Calculated properties

r2SCAN with semicore states predicts that a Zn atom (bonded to 4 O at 1.97 to 2.02 Å) in low-density amorphous structure of InGaZnO4 at 4.75 grams per cubic centimetre (defect-free, quenched sample 3) (remark: such values missed their lab check; a learned potential made the glass) has a ⁶⁷Zn quadrupole coupling C_Q (eQV_zz/h) of 12.0 MHz.